DFT results

La₃Au₅Si₂ (#187) (non-spin-polarized) was studied in r2SCAN, where its formation energy equals -0.77 eV per atom.
NiTa2O6 (P42/mnm) was studied in r²SCAN+U, where its formation energy equals -2.79 eV per atom.
Within r2SCAN, LiBe2BO4 (I-4) is found to have a formation energy of -2.68 eV per atom.
Within r²SCAN+rVV10, ZnB₄Sb₃ (#1) is found to have a formation energy of 0.06 eV per atom.
Ca₂CuZn₂N₃ (#12) (non-spin-polarized) was studied in r2SCAN, where its formation energy equals -0.49 eV per atom.
Ba₂Ni₂TeIO₁₂ (#149) was studied in r²SCAN+U, where its formation energy equals -1.49 eV per atom.
SrCaMoO₅ (#19) was studied in r2SCAN, where its formation energy equals -2.83 eV per atom.
Ag2InAlO4 (Pc) was studied in r2SCAN, where its formation energy equals -1.54 eV per atom.
AlB₂O₄(OH) (#14) was studied in r2SCAN, where its formation energy equals -2.50 eV per atom.
Within r²SCAN+rVV10, Bi₂CoTe₅ (#5) (non-spin-polarized) is found to have a formation energy of -0.19 eV per atom.
TaPd₂Se₄ (#26) was studied in r²SCAN+rVV10, where its formation energy equals -0.62 eV per atom.
CuPtS₂ (#10) was studied in r²SCAN+rVV10, where its formation energy equals -0.26 eV per atom.
Within r2SCAN, In3SbS4 (Pnma) is found to have a formation energy of -0.64 eV per atom.
Ta₂NO₇ (#2) was studied in r²SCAN+rVV10, where its formation energy equals -2.20 eV per atom.
Within r2SCAN, CoNi₇ (#187) is found to have a formation energy of 0.04 eV per atom.
Within r²SCAN+rVV10, Cu(OH)Br (P21/c) is found to have a formation energy of -0.75 eV per atom.